First-principles data

Ir (Fm-3m, cubic), suspended (111)-oriented film, 3.11 nm in thickness,, 14-atomic-layer slab, ordered N adsorption on the top side at 7.8 × 10¹⁴ atoms/cm², conduction along [10-1] at 300 K, site-projected within atomic spheres / DFT (r2SCAN) (remark: the adsorbed layer is unstable against desorbing as molecules) / fraction of the ballistic conductance carried by surface states (more than 75% of their weight within 5 Å of the surface): 0.0 %